First-principles data

AgIn(SeO4)2 [C2/m], (11-2) surface; r²SCAN; γ_surf: 0.5 J/m^2
GaSiTe [R-3m], scheme: MBD-FI, parts: layers; HSE06+TS; HSE06+TS exfoliation energy: 19.3 meV Å⁻²